We ran GW (G0W0@PBE) on trigonal ordered Hf$_{0.5}$Ti$_{0.5}$SiC$_2$ (P3m1, trigonal) (biaxial ε$_∥$ = -1.5%, (0001) plane) and found that its computed band gap is 1.44 eV.
When tetragonal Sr$_2$ZnN$_2$ (I4/mmm, tetragonal) (biaxial ε$_∥$ = -2%, (100) plane) is calculated with HSE06@PBE, the computed band gap is 1.79 eV.